First-principles data

Cl substituting for Si at the coincidence interface of Si-terminated NiSi2(111) with Ti-terminated TiN(111), substituting for Si 1.0 Å from the interface plane, one solute atom per 0.88 nm², matched at 7:12 surface cells, rotated by 10.9°, TiN strained by -2.8% and -2.8% / DFT (r2SCAN) (remark: not checked against measurements; an idealized interface, with no sites tried inside the TiN) / E_seg relative to a substitutional site in bulk NiSi2 (negative if bound) -0.69 eV
Cl substituting for Ni at the metastable form of the coincidence interface of Si-terminated NiSi2(111) with O-terminated α-quartz SiO2(0001), solute at an Ni site, 0.5 Å from the interface plane, 0.88 nm² of interface per solute atom, matching 7:4 surface unit cells, rotated 19.1°, SiO2 at 2.4% and 2.4% strain / DFT (r2SCAN) (remark: not checked against measurements; an idealized interface, with no sites tried inside the SiO2; the partner has distorted; the clean interface may be only metastable; a lower, rearranged form isn't counted; the solute relaxes over 1 Å off that site) / E_seg relative to a substitutional site in bulk NiSi2 (negative if bound) -5.10 eV
P substituting for Si at the Σ5 (210)[001] symmetric tilt grain boundary in fluorite NiSi2, substituting on the most open Si site, one solute atom per 1.30 nm² / DFT (r2SCAN) (remark: not checked against measurements) / E_seg relative to a substitutional site in bulk NiSi2 (negative if bound) -0.85 eV
Si substituting for Ni at the coincidence interface of Si-terminated NiSi2(111) with Ta-terminated WC-type TaN(0001), substituting on the most compressed Ni site, one antisite atom per 0.88 nm², matched at 7:12 surface cells, rotated by 10.9°, TaN strained by -1% and -1% / DFT (r2SCAN) (remark: not checked against measurements; an idealized interface, with no sites tried inside the TaN; the antisite atom relaxes over 1 Å off that site) / E_seg relative to a substitutional site in bulk NiSi2 (negative if bound) -0.06 eV